Calculations on Cu₂PdK₂Cl₈ (C2/m, monoclinic) with HSE06 yield a largest local magnetic moment (spin contribution) of 0.651 Bohr magnetons.

Calculations on In₃Os (P4₂/mnm, tetragonal) with PBEsol yield an E_form of 0.03 eV per atom.

Calculations on SiC₂N₄ (Pn3̄m, cubic) with PBEsol (remark: doubtful: two programs disagree under PBEsol) yield an E_form of -0.19 eV per atom.

With DD-RSH-CAM, we obtain for C₂₀H₁₄N₂ (P1̄, triclinic) (pressure: 3 GPa) a theoretical min. direct gap of 3.665 eV.